Calculated properties

| crystal | space group | case | theory | remark | result |
|---|---|---|---|---|---|
| cubic zinc sulfide (111)A contacted by body-centered cubic tungsten(111), lattice match 2 | - | - | r2SCAN+rVV10 with HSE06 band edges | this method failed a lab check: a barrier's change between two metals on one substrate | electron barrier 0.903 eV; hole barrier 2.50 eV |
| ferroelectric orthorhombic hafnium oxide (110)/trigonal germanium dioxide (10-11), lattice match 2 | - | - | r2SCAN+rVV10 | - | shortest distance across 1.70 Å |
| cubic zinc sulfide (100) on Bi2MoO6(100) | - | - | r2SCAN+rVV10 with HSE06 band edges | - | valence offset (film less substrate) 1.04 eV; conduction offset (film less substrate) 1.40 eV |
| lithium fluoride (100)/OsAl2(001) | - | - | r2SCAN+rVV10 | - | work of separation 0.400 J/m²; shortest distance across 1.90 Å; interface dipole -1.51 eV |
| sodium/boron arsenide (110) stack | - | - | r²SCAN | - | interface energy -0.144 J/m² |
| silver(110)/calcium metaborate (001) | - | - | r2SCAN+rVV10 | - | shortest distance across 2.45 Å; interface dipole 1.07 eV |
| Fm-3m ErAs(100) on Pm-3m SrTiO3(100) | - | - | r2SCAN+rVV10 | this method failed a lab check: work of separation | work of separation 1.90 J/m² |
| V3CoB4 | Pmm2 | - | r²SCAN | - | density 6.07 g/cm³; energy above competing phases 83 meV/atom; cohesive energy 6.13 eV/atom; states at Fermi level 0.47 per eV per atom |
| I4/mmm In(101) on Fm-3m CaS(100) | - | - | r2SCAN+rVV10 | this method failed a lab check: work of separation | work of separation 0.496 J/m² |
| sodium chloride (100) on tetracalcium trialuminate (100) | - | - | r2SCAN+rVV10 with HSE06 band edges | - | valence offset (film less substrate) -0.304 eV; conduction offset (film less substrate) 0.785 eV |
| perovskite strontium tantalum oxynitride | - | (100) surface | r²SCAN | - | surface energy 1.31 J/m² |
| Nd2PtSi3 | Fmmm | - | GGA-PBEsol | - | energy of formation -1.04 eV per atom |
| sodium chloride (110)/chromium nitride (100) | - | - | r2SCAN+rVV10 | - | work of separation 0.465 J/m²; shortest distance across 2.60 Å; interface dipole -0.609 eV |
| B13CN | P21/m | - | r2SCAN+rVV10 | - | density 2.54 g/cm³; cohesive energy 6.55 eV/atom |
| magnesium oxide (100)/cubic strontium zirconate (110), lattice match 2 | - | - | r2SCAN+rVV10 | - | work of separation 0.785 J/m²; shortest distance across 2.01 Å; interface dipole -0.151 eV |
| lead/gallium phosphide (110) stack | - | - | r²SCAN | - | interface energy 0.757 J/m² |